Calculated properties

Q: What does r²SCAN with HSE06's shift give for melt-quenched amorphous NbTaHfOx (Nb:Ta:Hf = 54:37:9) (remark: a learned potential made the glass)?
A: The theoretical Tauc gap is 4.25 eV and the refractive index at 633 nm is 2.130.

Q: What does r²SCAN give for melt-quenched amorphous ZrSrOx (Zr:Sr = 61:39) (remark: a learned potential made the glass)?
A: The static dielectric constant is 19.5.

Q: What does r²SCAN+rVV10 give for melt-quenched amorphous Ge–As–Te–S (17 at.% Ge, 30 at.% As, 44 at.% Te and 9 at.% S) (remark: a learned potential made the glass)?
A: The density is 5.001 g/cm³, the Young's modulus is 21.7 GPa, the mean coordination is 2.68, the mean bond length is 2.563 Å and the formation energy is 0.0388 eV/atom.

Q: What does r²SCAN give for amorphous Ti87Ta13 oxide (remark: a learned potential made the glass)?
A: The static dielectric constant is 30.7.